Simulation summary

Formula & Symmetry & System & Method & Remark & E_f [eV atom⁻¹] \\
\hline
ScIn3O6 & R3 & - & GGA-PBE & doubtful: it includes the strain energy of another functional's geometry & -2.01 \\
Sn3ZnO4 & Fmm2 & - & PBE+D3(BJ) & - & -1.25 \\
PbSn4S5 & I4/mmm & - & PET-OMAD-S (machine-learned potential) & - & -0.48 \\
Ag2In2Sn & Cm & - & PET-OMAD-S (machine-learned potential) & - & 0.03 \\
Ga4As3Sb & Cm & - & PET-OMAD-S (machine-learned potential) & - & -0.25 \\
Sn2Ge3Si3 & R3m & - & GGA-PBE & - & 0.11 \\
SiGe2P4 & P2_1/m & - & PET-MAD-S 1.6 (machine-learned potential) & - & 0.19 \\
Sn3Si4Ge7 & R3m & ordered R3m structure with 14% unlike-atom pairs & GGA-PBEsol & - & 0.08 \\
Sn5Cu3O8 & P4mm & - & rev-vdW-DF2 & - & -1.10 \\
MgZn3Se4 & Pmm2 & - & MACE-MPA-0 (machine-learned potential) & - & -0.85 \\
Tl3Ga3S2Se4 & - & two-dimensional crystal & MACE-MPA-0 (machine-learned potential) & - & -0.38 \\
Cu2NI & I-4m2 & - & r2SCAN+D3(BJ) & doubtful: it includes the strain energy of another functional's geometry & 0.31 \\